Computed values

## clean (001)-oriented monoclinic HfO₂ surface, C atom (bonded to 3 H and Ga; one of 2 alike) of intact adsorbed GaMe3, coverage 0.95 × 10¹⁴ cm⁻²
r2SCAN ΔSCF on r2SCAN+rVV10 geometries results
remark: its lab check passed, but had no case like this; the surface is metastable, as it has a lower form
core-level C 1s binding energy (from the vacuum level of the adsorbate-free surface, calibrated to one measured line): 289.07 eV

## initially bare W(100), after adsorbing 5.0 F per nm², reaction HF(g) → F(surface) + 1/2 H2(g), 0.80 nm² cell
RPBE//r2SCAN+rVV10 results
remark: r2SCAN+rVV10 missed its lab check; r2SCAN+rVV10's magnetism here may be an artefact
mean reaction energy (from zero up to this coverage): -1.61 eV

## near-interface V_O at the cation-terminated In₀.₅Ga₀.₅As(001)/Al₂O₃ interface, 2.0 Å into the amorphous Al2O3 from interface 1, the upper cation-terminated (001) face of In0.5Ga0.5As against Al2O3, total charge +2, reaction: H in the O vacancy + H on a nearby anion → the vacancy + H2
HSE06 + transition-state theory with a kT/h prefactor results
remark: one path at one site in one model; not checked against measurements
log10 of the zero-point-corrected forward rate per second (at 125 °C): -5.5
log10 of the zero-point-corrected forward rate per second (at 400 °C): 2.3
log10 of the zero-point-corrected reverse rate per second (at 125 °C): 0.0
log10 of the zero-point-corrected reverse rate per second (at 400 °C): 5.5

## near-interfacial V_Ge center in a SiO₂-on-Ge(001) stack, site with 4 bonded Ge neighbours, 7.7 Å into Ge from interface 1
DFT-HSE06 results
remark: one site in one model; this method missed its lab check
isotropic Ge-73 hyperfine coupling of the atom with the most spin (charge state +1): -138.6 MHz

## low-density amorphous InGaZnO₄ (4.75 g/cm³), O atom (bonded to 1 In, 1 Ga and 1 Zn; 3.38 Å from the defect) at interstitial H (charge -1; as a hydroxyl; nearest metals In at 2.5 Å, Zn at 2.7 Å, Zn at 2.7 Å, In at 3.6 Å and Ga at 3.6 Å)
LAK on r2SCAN geometries results
remark: such values missed their lab check; a learned potential made the glass; metals trap two of the electrons, and in HSE06 such forms are almost never as stable as charge +1
quadrupole coupling C_Q of ¹⁷O: 5.41 MHz

## splitting of Hf(NH₂)F₃* into HfF₃* + NH₂* on the mixed hafnium/nitrogen-terminated HfN(100) surface
rev-vdW-DF2 results
Hf-N distance in the transition state (breaking bond): 3.46 Å
magnitude of the transition state's imaginary frequency (rigid slab): 167 cm-1
net Bader charge on the adsorbate in the transition state: -1.09 e
zero-point correction to the forward barrier: -0.02 eV

## gaseous Zr(OMe)4(NH3), name: amminetetramethoxozirconium
binary-encounter-Bethe (BEB) theory on G0W0 levels//ωB97X-D3(BJ) results
remark: not checked against measurements
electron-impact ionization rate coefficient (Maxwellian electrons, kT = 2 eV): 7.4e-16 m³/s
electron-impact ionization rate coefficient (Maxwellian electrons, kT = 3 eV): 5.8e-15 m³/s
electron-impact ionization rate coefficient (Maxwellian electrons, kT = 5 eV): 3.7e-14 m³/s
electron-impact ionization rate coefficient (Maxwellian electrons, kT = 10 eV): 1.9e-13 m³/s

## the reaction HCOOH* → HCOO* + H* on Mo(321) precovered with 7.2 Cl per nm², 1.11 nm² cell
optB88-vdW//rev-vdW-DF2 results
remark: the same calculation in rev-vdW-DF2 missed its lab check on clean surfaces' barriers; the layer rearranges into a higher form than its reference, and a lower one may exist
activation barrier from the adsorbed reactant: 0.31 eV

## non-crystalline In–Ga–Zn oxide with [In]:[Ga]:[Zn] = 3:1:1, O atom (bonded to 3 In and 1 Zn; 3.12 Å from the defect) at an O vacancy with one H 2.7 Å away (charge -1; as H on metal; the missing O was bonded to 4 In; the metals nearest to the vacant site are In at 1.9 Å, In at 2.3 Å, In at 2.6 Å, In at 2.7 Å and In at 2.8 Å)
LAK on r2SCAN geometries results
remark: such values missed their lab check; a learned potential made the glass; it may ionize in a larger cell; metals trap two of the electrons, and in HSE06 such forms are almost never as stable as charge +1
quadrupole coupling C_Q of ¹⁷O: -2.62 MHz

## N₂O on Ru(0001) with 1.3 DMBD nm⁻² preadsorbed, 1.59 nm² cell, dmbd: 2,3-dimethylbutadiene
optB88-vdW//rev-vdW-DF2 results
remark: the same calculation in rev-vdW-DF2 missed its lab check on clean surfaces
adsorption energy (negative if bound): -1.28 eV

## amorphous Na2Si2O5, reaction Si-O + HF → Si-F + H-O of one molecule with one Si-O bond, at one 1.57 Å bond picked for a low transition state, with the attacked Si bonded to 4 O, and the leaving O to 1 Si and 3 Na at angles of 94°, 99° and 127° to the bond
rev-vdW-DF2 on r2SCAN+rVV10 geometries results
remark: barely checked against measurements; a learned potential made the glass; other bonds change too; probably about 0.2 eV too low, to judge by coupled cluster on molecules; the search is unsure in glasses with a metal; the attacked bond doesn't fully break; a higher saddle may lie on the way
transition-state energy (relative to the free gas and the empty glass): -0.67 eV

## zinc-blende SiC, Au at the Si position (Au_Si), 3C polytype, charge +2, spin 1/2, about C3v symmetry, nucleus: Au with 4 C at 2.09 to 2.10 Å, part of the defect, 2.1 Å from the atom with the most spin
DD-PBE0 on HSE06 geometries results
remark: transition-metal guests' couplings missed their lab check; the orbital term is left out, and may be large
isotropic ¹⁹⁷Au hyperfine coupling a: -62.1 MHz
axial ¹⁹⁷Au hyperfine coupling b (A∥ = a + 2b): 23.1 MHz

## bare a-Al₂O₃, surface O atom (bonded to 2 Al, and to B of the adsorbate; 0.3 Å below the adsorbate-free surface's top heavy atom) beside intact adsorbed BCl3, coverage 0.90 × 10¹⁴ cm⁻²
PBEsol ΔSCF on r2SCAN+rVV10 geometries results
remark: its lab check passed, but had no case like this; one small patch, and a learned potential made the glass; at best metastable, as a reacted form is lower; a bond of the surface opens
core-level O 1s binding energy (from the vacuum level of the adsorbate-free surface, calibrated to one measured line): 538.14 eV
core-level O 1s binding-energy shift (relative to the substrate's own line): 1.25 eV

## alpha-Bi₂Te₃, Pd at the Bi position (Pd_Bi)
DD-RSH-CAM results
remark: a charge may not be stable; this method missed its lab check
highest stable charge: 1 e
lowest stable charge: -3 e

## aluminum arsenide (AlAs) (space group No. 216), strained along the (100) plane normal, no lateral cell relaxation
DFT-r2SCAN results
remark: not checked against measurements
ideal strength in uniaxial strain (first peak of the true stress): 24.8 GPa
engineering tensile strain at the peak stress: 36 %
ratio of the ideal strength to the longitudinal modulus: 0.212

## Cu2O (space group Pn-3m), Na on Cu's site next to Na on Cu's site, charge 0, atom: Na with 4 O at 2.20 to 2.38 Å and 3 Cu at 2.64 to 2.79 Å, part of the defect
r2SCAN ΔSCF results
remark: such values missed their lab check, which had only other elements
core-level Na 1s binding-energy shift (relative to Na on Cu's site at charge 0): 0.10 eV
initial-state part of the Na 1s shift (relative to Na on Cu's site at charge 0): 0.06 eV
final-state (screening) part of the Na 1s shift (relative to Na on Cu's site at charge 0): 0.04 eV

## free-standing (100) AlN slab (bct, P42/mnm) comprising 6 cation layers, 2×1 slab supercell, top and bottom each binding 2 HF per 33 Å² cell, (hkl) in the 5.3 × 5.3 × 3.1 Å setting
one-shot HSE06 on r2SCAN+rVV10 orbitals and geometries results
remark: not checked against measurements; sensitive to the arrangement of H; the k-mesh can miss a band edge
ionisation energy (mean of both faces): 9.25 eV
electron affinity (mean of both faces): 3.77 eV
calculated band gap (counting any surface states): 5.48 eV

## oxidation of the Ge-Si bond in the SiGe cluster model Ge(GeH₃)(SiH₃)(OH)-SiH₃ by aqueous peracetic acid, extra explicit H2O: 3, etchant: 1 mol/L, reaction type: multistep oxidation
r2SCAN-D4/SMD//B3LYP-D4 results
remark: this method missed its lab check; the vibrations don't confirm a saddle
Gibbs energy of the first transition state relative to the separated reactants (Si-O forms, 25 °C): 69.0 kJ/mol

## O vacancy with added N near the amorphous Al₂O₃/amorphous InGa₃Zn₂O₈ interface, distance from interface 1 into the amorphous InGa₃Zn₂O₈: 4.9 Å
TASK results
remark: one site in one model; one charge is only metastable; the glass itself may hold the carrier; the defect moves or rebonds away from this site; a nearby site is lower; a lower state of another sort isn't counted; includes a wider rearrangement of the stack; its depth differs with its charge; the same calculation in HSE06 missed its lab check
transition level above valence band of amorphous InGa3Zn2O8 (+5/+3): -0.01 eV

## (101) face of α-cristobalite (SiO₂) bearing 4.9 single silanols (≡Si–OH) per square nanometre, reaction O-SiH3* + OH → O-SiH2* + H2O (hydrogen abstraction by a radical; following O-H* + SiH3(NiPr2) → O-SiH3* + HNiPr2; the grafted Si is bonded to one O of the surface), periodic cell with a 1.63 nm² cross section
RPBE//r2SCAN+rVV10 results
remark: not checked against measurements
reaction energy (from the separated reactants to the separated products): -1.34 eV
reaction energy (from the separated reactants to the adsorbed products, before desorption): -1.62 eV
desorption energy of the gaseous product: 0.27 eV

## the gas-phase dissociative ionization e⁻ + VCl3(NHMe) → VCl2(NHMe)⁺ + Cl + 2 e⁻
CCSD(T)//ωB97X-D3(BJ) results
remark: not checked against measurements; some of this molecule's thresholds have a large triples correction; spin-contaminated
thermochemical threshold energy at 0 K: 11.73 eV

## (100) surface of HfF₄, ligand transfer F* + AlCl(CH3)2 → CH3* + AlFCl(CH3), which hands CH3 to a top Hf atom (originally bonded to 6 F; already with 2 CH3 in place of as many F), lateral cell area of 1.52 nm²
ωB97M-V//r2SCAN+rVV10 results
remark: not checked against measurements; other bonds change too; the product has a lower form
reaction energy (from the separated reactants to the separated products): 1.67 eV
desorption energy of the gaseous product: 2.37 eV

## non-crystalline In–Ga–Zn oxide with [In]:[Ga]:[Zn] = 2:1:1, random atom, defectless
HSE06 ΔSCF on r2SCAN geometries results
remark: not checked against measurements; a learned potential made the glass
core-level Ga 2p binding-energy shift (relative to its element's mean in the defect-free film, mean over 16 sites): -0.07 eV
core-level Ga 2p binding-energy shift (relative to its element's mean in the defect-free film, lowest of 16 sites): -0.46 eV
core-level Ga 2p binding-energy shift (relative to its element's mean in the defect-free film, highest of 16 sites): 0.43 eV
scatter (1σ) of the core-level Ga 2p binding-energy shift (over 16 sites): 0.25 eV
core-level Ga 2p binding-energy shift (relative to its element's mean in the defect-free film, mean over the 10 sites where it's bonded to 4 O): -0.08 eV

## InSb (space group F-43m), cleavage on the (111) plane, with a stepped cut in a cell of 9.27 × 9.27 Å at 60°
HSE06 on r2SCAN geometries results
remark: not checked against measurements; may depend on the slab's thickness; may be of another magnetic state
relaxed work of separation (both faces together, for the lowest structure found in r2SCAN): 1.069 J/m²